Computed values

1. 4H-SiC (P63mc), F on C's site, 4H polytype, hexagonal (h) C site, charge +3: r²SCAN (remark: rough, as a distortion around the defect is nearly unstable) F self-force constant along the softest principal axis 3.1 eV/Å², middle eigenvalue of the on-site force-constant matrix of F 3.4 eV/Å², on-site force constant of F along the stiffest direction 4.5 eV/Å²
2. diamond cubic elemental silicon, F_Si, q = +1, F displaced from the lattice site after relaxation: PBEsol (remark: from a small supercell, whose images affect the defect strongly; rough, as an atom is too loosely held to be harmonic) F self-force constant along the softest principal axis 1.1 eV/Å², middle eigenvalue of the on-site force-constant matrix of F 1.1 eV/Å², on-site force constant of F along the stiffest direction 17.9 eV/Å²
3. MgO (Fm-3m), F on O's site, charge +1: PBEsol F self-force constant (same in all directions) 5.3 eV/Å²
4. cubic boron monoarsenide (F-43m, cubic), F_As, off-site F, q = -1, total spin moment 1 μB: r²SCAN F self-force constant along the softest principal axis 3.2 eV/Å², middle eigenvalue of the on-site force-constant matrix of F 3.3 eV/Å², on-site force constant of F along the stiffest direction 30.1 eV/Å²
5. c-boron nitride, F_i, charge state +1: HSE06 (remark: from a small supercell, whose images affect the defect strongly) F self-force constant along the softest principal axis 4.9 eV/Å², middle eigenvalue of the on-site force-constant matrix of F 20.9 eV/Å², on-site force constant of F along the stiffest direction 84.1 eV/Å²